First-principles data

We ran HISS on an Al(C) center in 4H-silicon carbide (P6₃mc, hexagonal) (on the quasi-cubic site of C, net spin 0 μB at charge +5 and 1 μB at charge +4) (remark: it has rearranged away from the named sites; an unsure charge correction; such values missed their lab check) and found that its ΔE_rel at q = +5, initial geometry q = +4 is 0.50 eV, its Huang-Rhys parameter for charge state +5, from the relaxed geometry of charge state +4 is 8.4, its effective harmonic phonon energy of the q = +5 potential energy curve in the +5/+4 configuration coordinate diagram is 54 meV, its ΔE_rel at q = +4, initial geometry q = +5 is 0.50 eV, its Huang-Rhys parameter for charge state +4, from the relaxed geometry of charge state +5 is 8.3 and its effective harmonic phonon energy of the q = +4 potential energy curve in the +5/+4 configuration coordinate diagram is 54 meV.
When a P(Al) center in AlSb (aluminum antimonide) (charge +1, 1 unpaired electron) is calculated with r2SCAN, the on-site spring constant k_min of phosphorus in the most compliant direction is 6.8 eV/Å², the on-site force constant of P along the intermediate principal axis is 6.8 eV/Å² and the on-site force constant of P along the stiffest direction is 7.3 eV/Å².
We ran LAK with a full core hole on r²SCAN geometries on a random O atom in melt-quenched amorphous InGaZnO₄ (quench rate 3 K/ps) (defect-free) (remark: such values missed their lab check; a learned potential made the glass) and found that its centre of gravity of the oxygen K-edge X-ray absorption from 528 to 548 eV, with 1 eV broadening and the energy scale set by the measured ZnO peak, largest of 64 site values is 539.11 eV, its 1-sigma spread of the intensity-weighted mean energy of the O K-edge absorption over 64 sites is 0.27 eV, its E_centroid (O K-edge XAS, 528–548 eV, 1 eV broadening, calibrated to expt. ZnO peak, avg. of the 8 sites bonded to 2 Ga + 1 Zn) is 538.75 eV, its E_centroid (O K-edge XAS, 528–548 eV, 1 eV broadening, calibrated to expt. ZnO peak, avg. of the 3 sites bonded to 1 Ga + 3 Zn) is 538.39 eV and its E_centroid (O K-edge XAS, 528–548 eV, 1 eV broadening, calibrated to expt. ZnO peak, avg. of the 5 sites bonded to 2 In + 1 Ga) is 538.43 eV.
We ran HSE06 on a Wᵢ center in normal spinel magnesium aluminum oxide (remark: a lower state may be missing; spin-orbit coupling matters here, and is left out; less sure for a partly filled d or f shell; a charge may not be stable; the host's gap may be too narrow; this method missed its lab check) and found that its charge-state transition level (2+/+) referenced to the VBM is 5.48 eV, its charge-state transition level (2+/+) under the CBM is 1.71 eV, its charge-state transition level (+/0) referenced to the VBM is 5.60 eV, its charge-state transition level (+/0) under the CBM is 1.58 eV, its charge-state transition level (2−/3−) referenced to the VBM is 7.17 eV and its charge-state transition level (2−/3−) under the CBM is 0.01 eV.
We ran DD-PBE0 on HSE06 geometries on a nearest-neighbor C(N)–Be(Al) pair in AlN (aluminum nitride) (charge +1, spin 1/2, about Cs symmetry, nucleus: Al with 3 N at 1.86 to 1.88 Å and 1 C at 1.94 Å, 1.94 Å from the atom with the most spin) (remark: this charge is never the stable one) and found that its ²⁷Al nuclear quadrupole coupling constant (NQCC) is 3.88 MHz and its atomic spin population (Voronoi partitioning) is 0.009 electrons.
We ran r2SCAN on an In atom (bonded to 6 O; 2.99 Å from the defect) at interstitial H (charge -1; as H on metal; nearest metals Zn at 1.6 Å, In at 2.4 Å, Ga at 2.9 Å, In at 3.0 Å and In at 3.0 Å) in amorphous oxide with a metal composition of In:Ga:Zn = 4:1:1 (remark: not checked against measurements; a learned potential made the glass; usually not the lowest form at this charge; without the cell's charged background, about 0.2 eV higher per unit of positive charge; with the core hole its sign may differ) and found that its initial-state chemical shift of the In 1s binding energy from its mean in the defect-free film is -0.13 eV and its initial-state chemical shift of the In 1s XPS binding energy from the same atom's defect-free value is 0.02 eV.
We ran r²SCAN on HSE06 geometries on a nearest-neighbor Hᵢ–Ti(Hf) pair in zircon-type hafnium orthosilicate (charge 0, spin 1/2, about C1 symmetry, nucleus: Ti with 8 O at 2.03 to 2.33 Å, part of the defect and with the most spin) (remark: transition-metal guests' couplings missed their lab check; the orbital term is left out, and may be large; in a test radical the isotropic part was over 25% off the all-electron value) and found that its dipolar hyperfine constant T for ⁴⁷Ti (A∥ = a_iso + 2T) is 17.4 MHz.
We ran HSE06 on interstitial H near the HfO₂/Ge(001) interface (3.8 Å into the amorphous HfO2 from interface 1, the upper (001) face of Ge against HfO2, bonded to 1 O at charge +1, bonded to 3 Hf at charge -1) (remark: one site in one model; one charge is only metastable; includes a wider rearrangement of the stack; its rebonding leaves an atom further out short of a bond; its depth differs with its charge; this method missed its lab check) and found that its (+1/0) charge transition level above the Ge VBM is 2.23 eV, its depth of the (+1/0) transition level below the Ge conduction band edge is -1.57 eV, its +1/0 CTL referenced to the VBM of amorphous HfO₂ is 4.15 eV, its trap depth below the conduction band of amorphous HfO₂, +1/0 transition is 1.41 eV, its (+1/-1) charge transition level above the Ge VBM is 1.16 eV and its depth of the (+1/-1) transition level below the Ge conduction band edge is -0.50 eV.
We ran r²SCAN+rVV10 on the reaction CH3* + H* → CH4(g) (recombinative desorption) at two bonded surface atoms (In-CH3 and Sb-H) on otherwise clean InSb(110) (1.80 nm² cell) and found that its d(C–H) at the TS (bond formed) is 1.66 Å, its TS bond length of the In–C bond that is cleaved is 2.35 Å, its TS bond length of the Sb–H bond that is cleaved is 2.00 Å and its lower bound on the imaginary frequency of the transition state is 1140 1/cm.
We ran harmonic transition-state theory on rev-vdW-DF2 on the reaction Hf(CH3)* + H* → Hf* + CH4* on Si-terminated HfSi(210) (axes b < c < a) (remark: this method missed its lab check on barriers; the saddle is only one stage's, and another may be higher; a lower minimum lies just before the saddle; DFT didn't follow the whole path) and found that its log10 k_fwd (s⁻¹ per site, unit coverages) at 200 °C is 4.7, its log10 k_fwd (s⁻¹ per site, unit coverages) at 300 °C is 6.3 and its log10 k_fwd (s⁻¹ per site, unit coverages) at 400 °C is 7.5.
When the removal of one surface atom as Ni(g) on (010)-oriented NiSi (Pnma axes, b shortest) with 3.5 sulfur atoms per square nanometer adsorbed on its previously bare surface (1.13 nm² cell) is calculated with r²SCAN+rVV10 (remark: not checked against measurements; a rebuilt layer, which a real surface needn't reach; an upper bound; the starting surface has a lower form), the lowest removal energy found among the sites, with any ligands supplied by the surface is 6.15 eV.
When a nearest-neighbor V(Y)–La(Y) pair in C-type yttrium(III) oxide (in the lowest form on its migration path) is calculated with r2SCAN (remark: a rival form or path lies close; not checked against measurements), the lowest principal elastic dipole moment at charge -3 and E_F = E_v (positive sign: defect expands the lattice) is 14.2 eV, the median eigenvalue of P_ij for q = -3 and E_F = E_v (positive = lattice expansion) is 19.2 eV and the P_1 in the -3 charge state for E_F = E_v (elastic dipole principal values ordered P_1 ≥ P_2 ≥ P_3, positive for dilatation of the crystal) is 27.4 eV.